Calculated properties

- single Ru adatom on the Al/Ru-terminated surface of the Os₂Al₃-type Ru₂Al₃(110) slab, ideal cut: r2SCAN + transition-state theory with r2SCAN vibrations (remark: this method missed its lab check on pure metals' adatoms; its lowest form is Ru on Al's site plus Al adatom; uses lower magnetic states in which it wasn't relaxed; this ideal face wouldn't be stable in equilibrium) log₁₀(D⊥ / cm² s⁻¹) of the defect at 300 °C, perpendicular to [-110] -13.5, log10 of the surface-layer thickness–diffusivity product for mass transport (δD, cm^3 s^-1), 100 °C, across [-110], at exact stoichiometry -49.1, log10 of the surface-layer thickness–diffusivity product for mass transport (δD, cm^3 s^-1), 300 °C, across [-110], at exact stoichiometry -35.3, log10 of the surface-layer thickness–diffusivity product for mass transport (δD, cm^3 s^-1), 400 °C, across [-110], at exact stoichiometry -31.4
- Cu₂Al₃ [P-3m1], Cuᵢ defect: r2SCAN + transition-state theory with r2SCAN vibrations (remark: this method missed its lab check on diffusion in compounds; a lower path may exist) log10(D_defect,c / cm² s⁻¹) at 300 °C -16.2
- YSi [Cmcm], silicon-on-yttrium-site plus yttrium monovacancy pair: r2SCAN + transition-state theory with r2SCAN vibrations (remark: this method missed its lab check on diffusion in compounds; a lower path may exist) log10(D_defect,c / cm² s⁻¹) at 300 °C -16.2
- Al₂Y [Fd-3m], Alᵢ defect: RPBE + transition-state theory with r2SCAN vibrations (remark: the same calculation in r2SCAN missed its lab check on diffusion in compounds) log10 Dd (Dd in cm²/s, diffusivity of the defect itself, T = 300 °C) -4.3
- Pd vacancy on the Pd/Si-terminated (11-21) surface of Fe₂P-type Pd₂Si, top atoms shifted to the lowest form found in the cut's own cell: r2SCAN + transition-state theory with r2SCAN vibrations (remark: this method missed its lab check on pure metals' adatoms; the vibrations may not be converged with the k-points; the crystal distorts easily, so it may depend on the cell; may be far off, as the crystal is nearly unstable; the path runs obliquely to this direction) log₁₀(D⊥ / cm² s⁻¹) of the defect at 300 °C, perpendicular to [11-2] -11.4, log10 of the surface-layer thickness–diffusivity product for mass transport (δD, cm^3 s^-1), 100 °C, across [11-2], at exact stoichiometry -32.5, log10 of the surface-layer thickness–diffusivity product for mass transport (δD, cm^3 s^-1), 300 °C, across [11-2], at exact stoichiometry -24.7, log10 of the surface-layer thickness–diffusivity product for mass transport (δD, cm^3 s^-1), 400 °C, across [11-2], at exact stoichiometry -22.5
- PdSi [Pnma], V_Si defect: r2SCAN + transition-state theory with r2SCAN vibrations (remark: this method missed its lab check on diffusion in compounds) log10 of the defect diffusion coefficient along the b axis in cm²/s at 300 °C -9.9
- Al2Sc [Fd-3m], Sc vacancy: PBEsol + transition-state theory with r2SCAN vibrations (remark: the same calculation in r2SCAN missed its lab check on diffusion in compounds) log10 Dd (Dd in cm²/s, diffusivity of the defect itself, T = 300 °C) -10.1
- NiSi [Pnma], Ni on Si's site paired with one Si vacancy: PBEsol + transition-state theory with r2SCAN vibrations (remark: the same calculation in r2SCAN missed its lab check on diffusion in compounds; its lowest form is Ni vacancy plus 2 × Ni on Si's site; a lower path may exist) base-10 logarithm of the a-axis defect diffusivity in cm²/s at 300 °C -17.2
- Cu₃Al [Pmmn], V_Cu-V_Al divacancy, with the a axis shorter than b: PBEsol + transition-state theory with r2SCAN vibrations (remark: the same calculation in r2SCAN missed its lab check on diffusion in compounds; its lowest form is 2 × Cu vacancy plus Cu on Al's site; a lower path may exist) log10 of the defect diffusion coefficient along the b axis in cm²/s at 300 °C -11.7
- Si vacancy on Ni/Si-terminated fluorite NiSi2(110), ideal cut: RPBE + transition-state theory with r2SCAN vibrations (remark: the same calculation in r2SCAN missed its lab check on pure metals' adatoms; this ideal face wouldn't be stable in equilibrium) log₁₀(D⊥ / cm² s⁻¹) of the defect at 300 °C, perpendicular to [-110] -9.9
- CaSi2 [R-3m], Ca-Si divacancy: RPBE + transition-state theory with r2SCAN vibrations (remark: the same calculation in r2SCAN missed its lab check on diffusion in compounds) lg D of the defect itself, ⊥ c, 300 °C, D in cm² s⁻¹ -6.8
- Si vacancy on Mo/Si-terminated A15 Mo3Si(211), ideal cut, lowest-energy termination: r2SCAN + transition-state theory with r2SCAN vibrations (remark: this method missed its lab check on pure metals' adatoms; a lower path may exist; this ideal face wouldn't be stable in equilibrium) log₁₀(D⊥ / cm² s⁻¹) of the defect at 300 °C, perpendicular to [01-1] -19.3, log10 of the surface-layer thickness–diffusivity product for mass transport (δD, cm^3 s^-1), 100 °C, across [01-1], at exact stoichiometry -68.2, log10 of the surface-layer thickness–diffusivity product for mass transport (δD, cm^3 s^-1), 300 °C, across [01-1], at exact stoichiometry -47.4, log10 of the surface-layer thickness–diffusivity product for mass transport (δD, cm^3 s^-1), 400 °C, across [01-1], at exact stoichiometry -41.7